1. hydrogenated amorphous silicon carbonitride (SiCN:H) with 39% H (modelled as Si36N22C28H54), reaction Si-N + HBr → Si-Br + H-N of one molecule with one Si-N bond, at one 1.79 Å bond picked for a low product, with the attacked Si bonded to 4 N, and the leaving N to 3 Si at angles of 112° and 127° to the bond, with the molecule beside it, before it reacts: r2SCAN+rVV10 (remark: the glass is a bond-switching model) d(Si–N) between the attacked and leaving atoms 1.79 Å, Si–Br distance (attacked atom to the molecule's Br) 4.20 Å, distance between the attacking molecule's bromine and the transferring hydrogen 1.43 Å, d(N_leaving–H_transferred) 4.97 Å
2. SiN:H (amorphous, H content 20 at.%, model Si44N62H26), reaction Si-N + NH3 → Si-NH2 + H-N of one molecule with one Si-N bond, at one 1.78 Å bond picked for a low transition state, with the attacked Si bonded to 1 H and 3 N, and the leaving N to 3 Si at angles of 107° and 120° to the bond, at the transition state: r2SCAN+rVV10 (remark: the glass is a bond-switching model) d(Si–N) between the attacked and leaving atoms 2.45 Å, Si–N distance (attacked atom to the molecule's N) 1.91 Å, distance between the attacking molecule's nitrogen and the transferring hydrogen 1.02 Å, d(N_leaving–H_transferred) 2.35 Å
3. non-crystalline Si4O5N2, reaction Si-N + HF → Si-F + H-N of one molecule with one Si-N bond, at one 1.73 Å bond picked as typical, with the attacked Si bonded to 2 O and 2 N, and the leaving N to 3 Si at angles of 131° and 131° to the bond, at the transition state: r2SCAN+rVV10 (remark: a learned potential made the glass; the highest of 2 saddles; the attacked bond doesn't fully break; a higher saddle may lie on the way) d(Si–N) between the attacked and leaving atoms 1.84 Å, Si–F distance (attacked atom to the molecule's F) 2.06 Å, distance between the attacking molecule's fluorine and the transferring hydrogen 1.52 Å, d(N_leaving–H_transferred) 1.08 Å